When a neutral zinc vacancy defect (Vac_Zn) (site 2 of 2) in HZn₂BO₄ (No. 4) (32-atom cell) is calculated with r2SCAN meta-GGA, the average outward breathing displacement of the defect's nearest neighbours is 0.219 angstrom and the maximum host-atom displacement is 0.328 angstrom.